We ran harmonic transition-state theory on r²SCAN+rVV10//rev-vdW-DF2 on the reaction MoH2Cp2* → MoH2(Cp)* + (Cp)* on Si-terminated tetragonal MoSi2(112) precovered with 19.4 Mo per nm² (periodic surface cell of 1.65 square nanometres) (remark: the same calculation in rev-vdW-DF2 missed its lab check on clean surfaces' barriers; the surface itself rearranges; may be too fast, as any rise to the separated fragments isn't counted; DFT didn't follow the whole path) and found that its log10 of the reaction probability per collision from the gas (300 °C) is 0.0. We ran HSE06 hybrid DFT on O-site N near the a-HfO2/a-InGaZn4O7 interface (d = 1.9 Å from interface 2 into a-InGaZn4O7, first shell 1 Ga / 1 In / 2 Zn) (remark: one site in one model) and found that its net spin moment (charge state +4) is 1 μB, its length of the N atom's shortest bond, to O (charge state +4) is 1.271 Å, its intrinsic atomic orbital (IAO) charge of the N atom (charge state +4) is 0.13 e and its largest Hirshfeld spin of one atom, on N (charge state +4) is 0.55 μB. When the dissociative step O2* → 2 O* on the Ru(10-15) slab precovered to 1.2 dmbd nm⁻² (1.69 nm² cell, dmbd: 2,3-dimethylbutadiene) is calculated with harmonic transition-state theory on RPBE//rev-vdW-DF2 (remark: any barrier to entering the layer is left out), the log10 of the reaction probability per collision from the gas (300 °C, if the layer doesn't block it) is 0.0. We ran HSE06 hybrid DFT on Si on Al's site next to Si on Al's site in alpha-Al2O3 (R-3c) (charge +1, spin 1/2, about C1 symmetry, nucleus: O with 1 Si at 1.73 Å and 3 Al at 1.89 to 2.07 Å, 1.73 Å from the atom with the most spin) (remark: this charge is never the stable one; the sign means little, as η is near 1) and found that its quadrupole coupling eQVzz/h of ¹⁷O is -2.97 MHz and its field-gradient asymmetry η is 0.90. When a Cd atom occupying a Ti lattice site in Ti5Si3 (P63/mcm) (most favorable crystallographically distinct site) is calculated with optB86b-vdW on r²SCAN geometries (remark: not checked against measurements), the solution energy (against bulk Cd and bulk Ti) is 1.85 eV. When V_O at the 180° domain wall parallel to (010) in the polar orthorhombic Pca2₁ phase of HfO2 (with the tetragonal pattern reversed and the polar layers in register, which is locally Pbca, at -2% biaxial strain across the polar axis, charge 0, defect at (0.25, 0.75, 0.25) of the non-polar parent's cell, 3-fold O site, one defect per 52 Å² of wall) is calculated with r²SCAN+rVV10 (remark: not checked against measurements), the binding energy to the wall (positive if they attract) is 0.017 eV and the size of its energy difference between the two domains is 0.000 eV. When gaseous GaF3(NCMe) (name: (acetonitrile)trifluorogallium) is calculated with CCSD(T)//ωB97X-D3(BJ) (remark: not checked against measurements), the vertical ionization energy is 13.48 eV, the adiabatic ionization energy is 12.16 eV, the adiabatic electron affinity is 1.08 eV and the anion vertical detachment energy is 2.73 eV. We ran HSE06 hybrid DFT on Al on Ti's site next to Mg on Ti's site in rutile TiO2 (P42/mnm) (charge 0, spin 1/2, about C1 symmetry, nucleus: Ti with 6 O at 1.79 to 2.23 Å, 2.23 Å from the atom with the most spin) (remark: a lower, rearranged state exists) and found that its isotropic ⁴⁷Ti hyperfine coupling a is 0.87 MHz, its axial ⁴⁷Ti hyperfine coupling b (A∥ = a + 2b) is -0.12 MHz, its quadrupole coupling eQVzz/h of ⁴⁷Ti is -46.5 MHz, its field-gradient asymmetry η is 0.57, its net spin on the atom (in its Voronoi cell) is -0.004 electrons and its net p spin on the atom (in its PAW sphere) is -0.001 electrons. We ran HSE06 hybrid DFT on an O vacancy with added N near the interface of amorphous SiO2 on amorphous InGaZnO4 (6.4 Å into the amorphous InGaZnO4 from interface 1) (remark: one site in one model; one charge is only metastable; the glass itself may hold the carrier; the defect moves or rebonds away from this site; includes a wider rearrangement of the stack; an unsure charge correction; this method missed its lab check) and found that its transition level above valence band of amorphous InGaZnO4 (+4/+3) is 2.88 eV. When the vapor-phase conversion of WH(O)F3 and SiH4 into WH2(O)F2 and SiH3F by exchange of ligands is calculated with transition-state theory with Eckart tunneling on ωB97M-V//ωB97X-D3(BJ) (ωB97X-V for some structures) (remark: not checked against measurements; part of the path wasn't followed, so the barrier may be higher), the log10 of the rate constant in cm³ molecule⁻¹ s⁻¹ (100 °C, high-pressure limit) is -23.7, the log10 of the rate constant in cm³ molecule⁻¹ s⁻¹ (200 °C, high-pressure limit) is -21.5, the log10 of the rate constant in cm³ molecule⁻¹ s⁻¹ (300 °C, high-pressure limit) is -20.1 and the log10 of the rate constant in cm³ molecule⁻¹ s⁻¹ (400 °C, high-pressure limit) is -19.0. We ran r2SCAN meta-GGA on a Sn atom occupying a Si lattice site complexed with a F atom occupying an O lattice site in alpha-quartz SiO2 (total spin moment of 1 μB in the 0 charge state and 0 μB in the -1 charge state, with a metastable structure in the -1 charge state) (remark: it has rearranged away from the named sites) and found that its mass-weighted displacement ΔQ between the charge states (0/-1) is 5.83 amu^½ Å and its largest displacement of an atom between the charge states (0/-1) is 0.55 Å. We ran rev-vdW-DF2 on Fe3(CO)9Te2 (solid) (P-1 molecular crystal with 2 formula units in the primitive unit cell) and found that its density is 2.891 g/cm³ and its lowest optical phonon wavenumber at Γ is 24 cm-1. When interstitial Cr in ordered In0.5Al0.5P (P-4m2) is calculated with HSE06 hybrid DFT (remark: a lower state may be missing; a less sure level; less sure for a partly filled d or f shell; a charge may not be stable; this method missed its lab check), the transition level above valence band (+2/+1) is 0.19 eV and the transition level below conduction band (+2/+1) is 2.07 eV. We ran HSE06-D3(BJ)//r²SCAN+rVV10 on the ligand transfer F* + Hacac → acac* + HF, which hands acac to a top Ca atom (originally bonded to 7 F) on (111) CaF2 (in-plane supercell area: 1.52 nm2) (remark: not checked against measurements) and found that its adsorption energy before reaction (negative if bound) is -0.90 eV, its reaction energy (from the separated reactants to the separated products) is 0.43 eV, its reaction energy (from the separated reactants to the adsorbed products, before desorption) is -0.25 eV and its desorption energy of the gaseous product is 0.68 eV. When Si diffusion along the Σ5 (001) twist grain boundary in bcc Mo is calculated with RPBE (remark: the same calculation in r2SCAN missed its lab check), the activation energy including any defect formation (along [310]) is 2.44 eV, the activation energy including any defect formation (along [-130]) is 2.44 eV, the activation energy in the easiest direction minus the bulk's is -1.35 eV and the activation energy in the easiest direction minus the bulk's, plus the segregation energy is -2.22 eV. We ran r²SCAN+rVV10 on rescaled PBEsol geometries on the open step along [11-2] on the N-terminated (111) surface of TiN (Fm-3m) (unreconstructed one-layer steps separated by 13.4 Å terraces on vicinal (7 11 9), minimum-energy edge termination in PBEsol with chemical potentials halfway between their limits, edge atom with fewest neighbors is N with 3, 1 fewer N per repeat length than bulk and terraces account for) (remark: this method missed its lab check; a single point with large forces left, so relaxing it would change the energy; the unreconstructed terrace may be unstable against steps) and found that its step formation energy per period (chemical potentials midway between the pure elements' limits) is -1298 meV, its step formation energy per length (chemical potentials midway between the pure elements' limits) is -250.3 meV/Å, its step formation energy per period (Ti-rich, at pure Ti's chemical potential) is -3344 meV and its step formation energy per period (N-rich, at pure N's chemical potential) is 747 meV. When O on P's site next to interstitial H in zinc-blende InP (F-43m) (charge +1, spin 1/2, about C3v symmetry) is calculated with DD-PBE0 on HSE06 geometries (remark: this charge is never the stable one), the net spin on all the H atoms is 0.24 electrons, the net spin on all the In atoms is 0.37 electrons, the net spin on all the O atoms is 0.06 electrons and the net spin on all the P atoms is 0.33 electrons. We ran HISS + transition-state theory with a kT/h prefactor on a threefold-coordinated Ga with a dangling bond, bonded to two As and one O, near the interface of Al2O3 on the cation-terminated In0.5Ga0.5As(001) surface (0.5 Å into the In0.5Ga0.5As from interface 2, the lower cation-terminated (001) face of In0.5Ga0.5As against Al2O3, total charge -1, reaction: Ga-H → bare Ga + H in a nearby bond) (remark: one path at one site in one model; the bonds that change differ from those named; not checked against measurements) and found that its log10 of the zero-point-corrected forward rate per second (at 125 °C) is -5.4, its log10 of the zero-point-corrected forward rate per second (at 400 °C) is 2.3, its log10 of the zero-point-corrected reverse rate per second (at 125 °C) is 7.8 and its log10 of the zero-point-corrected reverse rate per second (at 400 °C) is 10.1. When an O atom (neighbours Zn at 2.03 Å (which has 5 O), In at 2.04 Å (4 O), In at 2.13 Å (5 O); 2.52 Å from the defect) at an O vacancy (charge +2; the missing O was bonded to 3 In; nearest metals In at 2.2 Å, In at 2.3 Å, In at 2.6 Å, Ga at 3.3 Å and Zn at 3.7 Å) in a-InGaZnO4 at a low density of 4.75 g/cm³ (broadening of 1 eV, energy axis shifted so the ZnO peak matches experiment) is calculated with r²SCAN with a full core hole (remark: such values missed their lab check; a learned potential made the glass; includes a lasting rearrangement of the glass), the peak energy of the O K-edge absorption (5th of 6 peaks) is 543.1 eV and the peak energy of the O K-edge absorption (6th of 6 peaks) is 546.7 eV. We ran GGA-PBEsol on Pb-doped Sr4Ti3O10 (Ruddlesden-Popper phase, 1 Sr replaced per 2 formula units) (P1, zero stress) (remark: not checked against measurements) and found that its lowest zone-center optical phonon (34-atom cell, no LO-TO splitting) is 47 cm-1 and its highest zone-center optical phonon (34-atom cell, no LO-TO splitting) is 814 cm-1. When the reaction Si-O + NH3 → Si-NH2 + H-O of one molecule with one Si-O bond in amorphous TiSi2O6 (at one 1.66 Å bond picked for a low transition state, with the attacked Si bonded to 4 O, and the leaving O to 1 Si and 1 Ti at an angle of 142° to the bond, with the molecule beside it, before it reacts) is calculated with r²SCAN+rVV10 (remark: a learned potential made the glass; other bonds change too), the Bader charge of the attacked Si is 3.23 e, the Bader charge of the leaving O is -1.25 e, the Bader charge of the molecule's N is -1.48 e and the Bader charge of the transferred H is 0.52 e. We ran r²SCAN+rVV10//rev-vdW-DF2 on the surface reaction SiH2Cl2* → SiHCl2* + H* on silicon-terminated TaSi2(10-12) precovered with 7.9 CH3O/nm² (periodic surface cell of 1.53 square nanometres) (remark: the same calculation in rev-vdW-DF2 missed its lab check on clean surfaces' barriers; the surface itself rearranges; the layer rearranges into a lower form than its reference; an adsorbed state may be short-lived; it may split as it lands; the layer has a lower arrangement that the search missed; counts from the reactant's rearranged layer; the top may be too high, as its layer is in a higher form than the reactant's; the search may have missed a lower arrangement of the layer; may include a further rebuilding of the surface; the barrier may be too low, as DFT didn't follow the whole path) and found that its activation barrier from the adsorbed reactant is 0.70 eV. When the reaction Me-amd* → CH3NC(CH2)NCH3* + H* on Al/Cu-terminated θ-CuAl2(101) (Me-amd: N,N'-dimethylacetamidinate) is calculated with r²SCAN+rVV10//rev-vdW-DF2 (remark: not checked against measurements), the reaction energy (each species adsorbed separately) is 0.50 eV. When Hf0.5Zr0.5O2 in the tetragonal P42/nmc phase with 9.38% lanthanum and 9.38% vanadium substitution on the cation sublattice (0 GPa, Hf13Zr13La3V3O64 quasirandom supercell, single configuration) is calculated with DFT-LDA (remark: not checked against measurements; the tetragonal cell is distorted, and is tetragonal only on average), the mean optical permittivity is 5.57.